When S substituting for N (next to 3 Mo and 3 Nb) in NbMo3C2N2 [P3m1] (under +1.2% of biaxial strain in the (0001) plane, 1 in 8) is calculated with DFT-LDA (remark: doubtful: it includes the strain energy of another functional's geometry), the substitution energy E_sub is 1.54 eV.

When In substituting for Li in LiFe2ZnAs2 [P4mm] (1 in 4) is calculated with WC (remark: doubtful: it includes the strain energy of another functional's geometry), the substitution energy E_sub is 1.50 eV.

We ran MACE-MPA-0 (machine-learned potential) on a lithium-for-zinc substitution in hexagonal ordered Mg0.75Zn0.25S [P-6m2] (site fraction 1/4) and found that its substitution energy E_sub is -0.91 eV.

We ran DFT (PBE) on a gadolinium-for-scandium substitution in rock-salt ScN [Fm-3m] (site fraction 1/16) and found that its substitution energy E_sub is 1.38 eV.